First-principles data

With rev-vdW-DF2, we obtain for the band of the antisymmetric deformation of CH3 bonded to O (2 modes per cell) at the reacting site after the step O-H* + Hf(MeCp)2Me(OMe) → O-Hf(MeCp)Me(OMe)* + MeCpH on α-cristobalite SiO2(101) with 4.9 single silanols per nm² (1.6 nm² cell) (remark: such values missed their lab check in r2SCAN+rVV10; the product may have lower forms) an intensity-weighted ⟨ν̃_harm⟩ of 1439 cm⁻¹.